DFT results

r2SCAN meta-GGA gives tetragonal Ga<sub>2</sub>InPAs<sub>2</sub> (#119) an electron band mass of 0.06 m_e.
CAM-B3LYP gives InGeSbS (P3m1) (on the lattice of InGeAsS) a calculated band gap of 3.2 eV.